Task: estimate the HSE06 on r2SCAN+rVV10 geometries result for polar orthorhombic HfO2 (space group 29) with cation-site Sc at 6.25% and compensating O vacancies on 1.56% of the O sublattice ((111) film at -3% biaxial strain, one quasi-random Hf30Sc2O63 cell, uniform polarization reversal through the tetragonal structure).
Answer: computed band-gap energy (at the transition state) 5.42 eV

Task: estimate the PBEsol result for Sc-doped tetragonal (P42/nmc) HfO2 with Sc on 12.5% of cation sites and compensating vacancies on 3.12% of O sites (clamped to the polar phase's (001) plane at 0% biaxial strain, in its own lowest orientation, one quasi-random Hf28Sc4O62 cell) (remark: not checked against measurements; the tetragonal cell is distorted, and is tetragonal only on average).
Answer: computed band-gap energy (counting any defect levels) 4.21 eV

Task: estimate the PBEsol result for Al/Ta co-substituted Pca2₁ ZrO2 (Al on 6.25% of cation sites, Ta on 6.25% of cation sites) (clamped to the polar phase's (001) plane at -2% biaxial strain, in its own lowest orientation, one quasi-random Zr28Al2Ta2O64 cell) (remark: not checked against measurements).
Answer: computed band-gap energy (counting any defect levels) 3.66 eV

Task: estimate the LDA result for a Ruddlesden-Popper Sr5Ti4O13 supercell (2 f.u.) containing 2 La on the Sr sublattice and 2 Sc on the Ti sublattice (lowest arrangement found, stress-free, space group P-1) (remark: not checked against measurements).
Answer: computed band-gap energy 1.93 eV

Q: What does r2SCAN give for Tb-doped tetragonal (P42/nmc) Hf0.5Zr0.5O2 with Tb on 12.5% of cation sites and compensating vacancies on 3.12% of O sites (stress-free, one quasi-random Hf14Zr14Tb4O62 cell) (remark: not checked against measurements; the tetragonal cell is distorted, and is tetragonal only on average; nearer to cubic than to tetragonal; 4f levels left out)?
A: The computed band-gap energy (counting any defect levels) is 4.46 eV.

Q: What does HSE06 on r2SCAN+rVV10 geometries give for wurtzite AlN with 2.08% Ca on the cation sublattice and 2.08% O on the anion sublattice (stress-free, one quasi-random Al47CaN47O cell, uniform polarization reversal through the layered hexagonal structure)?
A: The computed band-gap energy (at the transition state) is 4.53 eV.

Task: estimate the r2SCAN+rVV10 result for monolayer GaInSSe2 in the α-In2Se3 structure (bottom to top: Se-Ga-S-In-Se) (relaxed from a polar start, fourfold metal below and sixfold above) (remark: not checked against measurements).
Answer: computed band-gap energy 0.87 eV

Task: estimate the HSE06 on r2SCAN+rVV10 geometries result for cerium-doped HfO2 in the polar Pca2_1 phase, Ce on 12.5% of cation sites ((001) film at 0% biaxial strain, one quasi-random Hf28Ce4O64 cell, uniform polarization reversal with the polar and spacer layers swapping roles).
Answer: computed band-gap energy (at the transition state) 4.09 eV